- wurtzite zinc monoxide (P63mc, no. 186), silver dopant on a zinc site (Ag_Zn), charge 0, spin 1/2, about C3v symmetry, nucleus: Zn with 4 O at 1.94 to 1.98 Å, 3.3 Å from the atom with the most spin, mean of 6 alike: DD-PBE0 on HSE06 geometries quadrupole coupling eQVzz/h of ⁶⁷Zn -5.51 MHz, net spin on the atom (in its Voronoi cell) -0.001 electrons